Simulation summary

Formula  Symmetry  Case  Theory  Result
MgCdTe2  P3m1  -  r2SCAN  length of lattice vector a 4.604 angstrom; c 7.518 angstrom
InVO3  R-3  -  PBEsol  length of lattice vector a 5.931 angstrom; c 23.60 angstrom; mass per unit volume 2.962 g/cc; average nearest-neighbor distance 1.764 angstrom; mean interatomic distance between indium and its 3 nearest neighbouring atoms 2.071 angstrom
monoclinic sodium hydroxide  -  -  PBEsol  length of lattice vector a 3.409 angstrom; length of lattice vector b 3.379 angstrom; c 5.665 angstrom
Nb2W2MoS10  -  Se_S defect (site 4 of 5) in a sheet, 1 in 20  r2SCAN  length of lattice vector a 3.270 angstrom; length of lattice vector b 14.26 angstrom; thickness excluding van der Waals radii 3.288 angstrom; mean dopant–neighbour distance over the 3 closest atoms 2.574 angstrom; ΔA_atom/A_atom 0.383 %